r2SCAN run on Mg3RhIn (space group C2/m) finished: N(E_F) = 0.41 per eV per atom
r2SCAN run on Sc3Zr3CuTe2 (space group P-62m) finished: N(E_F) = 0.92 per eV per atom
r2SCAN run on ZrTiCSb (space group P-3m1) finished: N(E_F) = 0.65 per eV per atom
r2SCAN run on Sc4As3 (space group I-43d) finished: N(E_F) = 0.64 per eV per atom
r2SCAN run on SrPt2Sb2 (space group I4/mmm) finished: N(E_F) = 0.36 per eV per atom
r2SCAN run on RhPdZn2 (space group P4/mmm) finished: N(E_F) = 0.22 per eV per atom
r2SCAN run on CaRuIrSi2 (space group I-4m2) finished: N(E_F) = 0.49 per eV per atom
r2SCAN run on Mg8Ni (space group I4/mmm) finished: N(E_F) = 0.35 per eV per atom
r2SCAN run on Ti5MnIr4 (space group P4/mmm) finished: N(E_F) = 0.49 per eV per atom
r2SCAN run on Ba8IrAu2 (space group C2/m) finished: N(E_F) = 0.63 per eV per atom
r2SCAN+rVV10 run on Cs3Ag2PbBr9 (space group P-3m1) finished: N(E_F) = 0.34 per eV per atom
r2SCAN run on BaAg (space group Pnma) finished: N(E_F) = 0.66 per eV per atom
r2SCAN run on Sr3Ca4Au4 (space group Immm) finished: N(E_F) = 0.70 per eV per atom
r2SCAN run on Sc2TaMn5B2 (space group P4/mbm) finished: N(E_F) = 0.46 per eV per atom
r2SCAN run on YCr6Si6 (space group Amm2) finished: N(E_F) = 0.42 per eV per atom
r2SCAN run on Mn3SiC (space group Cmcm) finished: N(E_F) = 0.35 per eV per atom
r2SCAN run on MgHf3Ir4 (space group R-3m) finished: N(E_F) = 0.66 per eV per atom
r2SCAN run on YGa (space group Cmcm) finished: N(E_F) = 0.53 per eV per atom
r2SCAN run on RhCu5 (space group C2/m) finished: N(E_F) = 0.41 per eV per atom
r2SCAN run on La2Au4Zn3Ga (space group P-4m2) finished: N(E_F) = 0.62 per eV per atom
r2SCAN run on Ca5Pt (space group Pnma) finished: N(E_F) = 0.77 per eV per atom
r2SCAN run on Ir2CuZn3 (space group Cmmm) finished: N(E_F) = 0.16 per eV per atom
r2SCAN run on Fe2IrB (space group Cmcm) finished: N(E_F) = 0.45 per eV per atom
r2SCAN run on ScNiZn (space group Cmcm) finished: N(E_F) = 0.57 per eV per atom
r2SCAN run on LuPb2 (space group I4/mmm) finished: N(E_F) = 0.86 per eV per atom
r2SCAN run on Er6Zn23Ge (space group Fm-3m) finished: N(E_F) = 0.35 per eV per atom
r2SCAN run on Pd3Pt4Au2 (space group P3m1) finished: N(E_F) = 1.17 per eV per atom
r2SCAN run on Fe2CuAl (space group I4/mmm) finished: N(E_F) = 0.34 per eV per atom
r2SCAN+rVV10 run on Sc5BiSb4 (space group Immm) finished: N(E_F) = 0.15 per eV per atom
r2SCAN run on RhIn2Sn (space group Cmcm) finished: N(E_F) = 0.33 per eV per atom
r2SCAN+U+rVV10 run on Tl2AgMnCl6 (space group I4/m) finished: N(E_F) = 0.12 per eV per atom
r2SCAN run on Mg4Pd2Sn3 (space group C2/m) finished: N(E_F) = 0.35 per eV per atom